Simulation summary

InGaZnO$_4$ in the amorphous state, Zn atom (neighbours O at 1.91, 1.97, 2.07 and 2.11 Å; nearest metal Ga at 2.85 Å; 5.99 Å from the defect) at an O vacancy (charge +1; the missing O was bonded to 2 Ga and 1 Zn; nearest metals Ga at 1.1 Å, Zn at 2.1 Å, Ga at 2.8 Å, Ga at 3.0 Å and Ga at 3.2 Å) by LAK on r2SCAN geometries (remark: a learned potential made the glass; this form is never the stable one in HSE06) → net s spin on the atom (in its PAW sphere) -0.003 electrons, net p spin on the atom (in its PAW sphere) 0.001 electrons, net d spin on the atom (in its PAW sphere) 0.013 electrons